Computed values

Compound & System & Method & Remark & Result \\
\hline
O-deficient orthorhombic Pca2_1 ZrO₂ with uncompensated vacancies on 1.56% of the O sites & clamped to the polar phase's (111) plane at +2% biaxial strain, in its own lowest orientation, Zr32O63 cell & r2SCAN+rVV10 & - & effective coordination number of Zr 6.5; mean bond length of Zr 2.153 Å; effective coordination number of O 3.4; mean bond length of O 2.153 Å \\
a (101) superlattice of rutile TiO2 and ZrO2 & 3 and 1 cation planes in turn, stress-free, space group P21/c & r2SCAN+rVV10 & not checked against measurements; the rutile cell can't hold a distortion that may lower it & effective coordination number of Zr 6; largest displacement of Zr from its ideal site 0.00 Å; largest displacement of O from its ideal site 0.17 Å \\